DFT results

HSE06-D3(BJ)//r2SCAN+rVV10 predicts that the reaction O-[C8H11O2Si]* + MoCl5 → O-MoCl4* + [C8H11O2Si]Cl at a full inhibitor layer of trimethoxy(phenyl)silane (bound by SiPh(OMe)3 + H* → SiC8H11O2* + CH4O; 2.1 per nm²) on amorphous SiO2 with 4.1 OH per 100 Å² of surface (surface cell area 1.45 nm²) (remark: not checked against measurements; an unconfirmed saddle; one patch of a glass that a learned potential made; the slab has a lower form) has a transition-state energy (relative to the separated reactants) of 1.50 eV and an activation barrier (from the adsorbed state) of 2.31 eV.